Calculations on anti-Th3P4-type Pr4As3 with r2SCAN+rVV10 yield a 400–700 nm absorption cross section per volume of a sphere in water in the small-particle limit of 15 μm²/μm³ and a 700–1350 nm absorption cross section per volume of a sphere in water in the small-particle limit of 9.0 μm²/μm³.

With DFT-r2SCAN, we obtain for Zn5Ag6Mg (Immm) a real part of the relative permittivity at 633 nm of -11 and an Im(ε) at 633 nm of 4.0.